compound	system	theory	remark	molecular adsorption energy (negative if bound) [eV]
bare Ge(100), with buckled dimers (p(2×2))	SiHCl3 adsorbed, 1.28 nm² cell	HSE06-D3(BJ)//r²SCAN+rVV10	not checked against measurements	-0.68
native oxide of Co metal (wurtzite CoO(0001) model, 5.7 bridging OH groups per nm²)	HfCl4 adsorbed on a full inhibitor layer of acetylacetone (enol) (bound by Hacac + OH* → C5H7O2* + H2O; 2.8 per nm²), 1.40 nm² cell	rev-vdW-DF2//r²SCAN+rVV10	not checked against measurements; includes a rearrangement of the surface; this method nearly closes the oxide's gap	-1.89
clean Ru(0001)	(ethylcyclopentadienyl)(pyrrolyl)ruthenium adsorbed on a full inhibitor layer of acetylacetone (enol) (bound by Hacac → C5H7O2* + ½ H2; 2.5 per nm²), less one molecule per cell,, 1.57 nm² cell	optB88-vdW//r²SCAN+rVV10	not checked against measurements	-1.35
Cu2O(100) with 5.6 bridging OH per nm² (a model of copper's native oxide)	(dimethylamino)trimethylsilane adsorbed, 1.43 nm² cell	r²SCAN+rVV10	not checked against measurements	-0.97
hydroxylated monoclinic ZrO2(-111) with 4.5 bridging OH nm⁻²	H2 adsorbed on a full inhibitor layer of butanethiol (bound by BuSH + OH* → C4H9S* + H2O; 3.0 per nm²), 1.33 nm² cell	ωB97M-V//r²SCAN+rVV10	r2SCAN+rVV10 missed its lab check on layers' densities and losses; the reference surface relaxed to a lower form	-0.13
amorphous SiO2 with 4.1 OH per nm² plus the O-WF5* groups left by O-H* + WF6 → O-WF5* + HF	H2 adsorbed, 1.45 nm² cell	HSE06-D3(BJ)//r²SCAN+rVV10	not checked against measurements; one patch of a glass that a learned potential made; the reference surface relaxed to a lower form; the slab has a lower form	-0.07
clean Cu(111)	tetrakis(dimethylamido)hafnium adsorbed on a full inhibitor layer of pivalic acid (bound by tBuCOOH → C5H9O2* + ½ H2; 3.4 per nm²), 1.48 nm² cell	r²SCAN+rVV10	not checked against measurements	-0.62
clean Mo(110)	bis(ethylcyclopentadienyl)ruthenium adsorbed on a full inhibitor layer of butanal (bound by butanal → C4H7O* + ½ H2; 5.9 per nm²), less one molecule per cell,, 1.54 nm² cell	r²SCAN+rVV10	not checked against measurements	-0.70
a-Al2O3 with a surface OH coverage of 7.2 per nm²	WF6 adsorbed on a full inhibitor layer of bis(dimethylamino)dimethylsilane (bound by SiMe2(NMe2)2 + H* → SiC4H12N* + C2H7N; 1.8 per nm²), less one molecule per cell,, 1.11 nm² cell	optB88-vdW//r²SCAN+rVV10	not checked against measurements; includes a rearrangement of the surface; one patch of a glass that a learned potential made; the slab has a lower form	-0.92
pristine (100) surface of TiN	MoCl5 adsorbed on a full inhibitor layer of 1-hexyne (bound by BuCCH → C6H9* + ½ H2; 5.6 per nm²), less one molecule per cell,, 1.78 nm² cell	rev-vdW-DF2//r²SCAN+rVV10	not checked against measurements; the adsorbed precursor is ionized, so this holds only at about one per cell	-1.29
β-Si3N4(0001) surface with OH and NH densities of 6.0 and 6.0 nm⁻², respectively	tetrakis(dimethylamido)hafnium adsorbed on a full inhibitor layer of (dimethylamino)trimethylsilane (bound by SiMe3(NMe2) + H* → SiC3H9* + C2H7N; 2.0 per nm²), 1.50 nm² cell	rev-vdW-DF2//r²SCAN+rVV10	not checked against measurements; the slab has a lower form	-0.46
clean W(110)	HfCl4 adsorbed on a full inhibitor layer of 1,3-diisopropylimidazol-2-ylidene (bound by IiPr → C9H15N2* + ½ H2; 1.3 per nm²), 1.48 nm² cell	rev-vdW-DF2//r²SCAN+rVV10	not checked against measurements	-2.07
pristine (110) surface of NiAl	aniline adsorbed, 0.92 nm² cell	rev-vdW-DF2//r²SCAN+rVV10	not checked against measurements	-0.98
clean Pt(111)	tricarbonyl(trimethylenemethane)ruthenium adsorbed, 1.07 nm² cell	r²SCAN+rVV10	its electronic state is in doubt; the adsorbed molecule has a nearly broken bond	-3.96
a-TiO2 with a surface OH coverage of 4.1 per nm²	tetrakis(dimethylamido)hafnium adsorbed on a full inhibitor layer of ethanol (bound by EtOH + OH* → C2H5O* + H2O; 4.1 per nm²), 1.46 nm² cell	HSE06-D3(BJ)//r²SCAN+rVV10	not checked against measurements; one patch of a glass that a learned potential made	-1.67
amorphous MoO3 with 4.1 OH per nm² (a model of molybdenum's native oxide)	MoOF4 adsorbed, 1.46 nm² cell	ωB97M-V//r²SCAN+rVV10	not checked against measurements; one patch of a glass that a learned potential made	-0.92
a-HfO2 with a surface OH coverage of 6.7 per nm²	isopropanol adsorbed, 1.19 nm² cell	ωB97M-V//r²SCAN+rVV10	not checked against measurements; one patch of a glass that a learned potential made	-1.31
a-Ta2O5 with a surface OH coverage of 4.7 per nm²	bis(ethylcyclopentadienyl)ruthenium adsorbed on a full inhibitor layer of trimethoxy(propyl)silane (bound by Si(nPr)(OMe)3 + H* → SiC5H13O2* + CH4O; 1.6 per nm²), less one molecule per cell,, 1.27 nm² cell	r²SCAN+rVV10	not checked against measurements; one patch of a glass that a learned potential made; the slab has a lower form	-1.17
a-InGaZnO4 with a surface OH coverage of 6.9 per nm²	tricarbonyl(trimethylenemethane)ruthenium adsorbed on a full inhibitor layer of (dimethylamino)trimethylsilane (bound by SiMe3(NMe2) + H* → SiC3H9* + C2H7N; 3.4 per nm²), 1.16 nm² cell	optB88-vdW//r²SCAN+rVV10	not checked against measurements; one patch of a glass that a learned potential made; the slab has a lower form	-0.56
bare WC(0001), ending in W	(dimethylamino)trimethylsilane adsorbed, 0.88 nm² cell	r²SCAN+rVV10	not checked against measurements; a lower, reacted state exists	-1.31
Si(110), with one H on each top Si atom	AsH3 adsorbed, 1.25 nm² cell	rev-vdW-DF2//r²SCAN+rVV10	not checked against measurements	-0.15